- InAlGaAs<sub>2</sub>Sb (Cm): PBE0+SOC ΔH<sub>mix</sub> relative to InGa<sub>2</sub>As<sub>2</sub>Sb (Cm) and InAl<sub>2</sub>As<sub>2</sub>Sb (Cm) 6.849 meV/atom
- In<sub>2</sub>AlGa<sub>3</sub>As<sub>4</sub>Sb<sub>2</sub> (Cm): PBE0+SOC ΔH<sub>mix</sub> relative to InGa<sub>2</sub>As<sub>2</sub>Sb (Cm) and InAl<sub>2</sub>As<sub>2</sub>Sb (Cm) 7.493 meV/atom